DFT results

CdHgS₃Zn (space group P3m1)
functional: r2SCAN
mean atomic volume: 23.6 Å^3/atom

Ag2InBS4 (space group I-4), on the lattice of Ag2GaBS4
functional: DD-r²SCANH
theoretical minimum direct band gap: 2.930 eV

bismuth-I, +3% uniaxial deformation along [1-100]
functional: r2SCAN
avg. transverse strain εT: -1.317 %

Li2MnSnSe4 (space group I-4)
functional: HSE06
formation enthalpy: -0.98 eV atom⁻¹